Simulation summary

crystal	theory	remark	step-foot site energy referenced to the terrace [eV]
single Cu adatom at a square-microfacet (A-type) step on the Ti(0001) surface	PBEsol	-	-0.466
single Zn adatom at a triangular-microfacet step edge (B step) on the (111) face of Rh	PBEsol	-	-0.715
Mo adatom at a close-packed Pt(100) step	r²SCAN+rVV10	the adatom is metastable, as it's lower once it enters or rearranges the surface; functionals disagree on its spin	-0.293
a single Mg adatom at a close-packed step of V(110)	r²SCAN+rVV10	the program warned about an electronic state	-0.193
Mo adatom at a close-packed Ag(100) step	PBEsol	the adatom is metastable, as it's lower once it enters or rearranges the surface	-0.516
Zn adatom at a close-packed Mo(110) step	PBEsol	-	-0.656
single Ta adatom at a square-microfacet (A-type) step on the Al(111) surface	RPBE	the adatom is metastable, as it's lower once it enters or rearranges the surface	-1.465